DFT results

We ran PBE+D3(BJ) on trigonal O2Sn [P-3m1] and found that its B0 is 62 GPa. In experiments on O2Sn (rutile, P42/mnm), the bulk modulus is 212.31 GPa (298 K, adiabatic, Hill average from single-crystal constants, ultrasonic pulse).
When cubic BN is calculated with HSE06@PBE, the calculated energy gap is 5.87 eV. Experimentally, it has a band gap of 6.4 eV (zincblende, 300 K).
We ran DFT (r2SCAN) on hexagonal B2Ti ([1-100] axis strained uniaxially by -2.4%) and found that its lowest zone-center optical phonon frequency (negative if imaginary) is 514.0 cm^-1, its electron-phonon mass enhancement parameter λ is 0.110 and its electron MFP at 300 K is 41.19 nm.
We ran rev-vdW-DF2 on AlBNAs [R3m] and found that its C13 is 46.62 GPa, its C33 is 345.0 GPa, its C44 is 71.66 GPa, its νH is 0.215, its longitudinal wave velocity of the polycrystalline aggregate is 8.260 km s⁻¹ and its aggregate shear-wave velocity VS is 4.974 km s⁻¹.
We ran PET-OMAD-S (machine-learned potential) on defect chalcopyrite HgIn2Te4 [I-4] and found that its C44 is 19.09 GPa, its νH is 0.248, its longitudinal wave velocity of the polycrystalline aggregate is 2.524 km s⁻¹, its aggregate shear-wave velocity VS is 1.460 km s⁻¹ and its elastic-constant Debye temperature TD is 148.5 K.
When hexagonal AgGeLi [P63mc] (at the lattice parameters of LiGaGe) is calculated with DFT (PBEsol), the nearest-neighbor distance averaged over all atoms is 2.585 Å and the Ag-site bond length averaged over the 7 nearest neighbours is 2.641 Å.
When hexagonal Al2CGe [P63/mmc] is calculated with MACE-MPA-0 (machine-learned potential), the GH is 32.76 GPa, the Young's modulus E in the Hill approximation is 89.04 GPa, the C11 is 198.9 GPa, the C12 is 95.85 GPa, the C13 is 43.41 GPa and the C33 is 191.9 GPa.
We ran PET-OMAD-S (machine-learned potential) on rock-salt ZrC [Fm-3m] (+3% biaxial strain in the (001) plane) and found that its strain energy is 36.17 meV atom⁻¹ and its mean in-plane normal stress in the tension-positive convention is 13.91 GPa.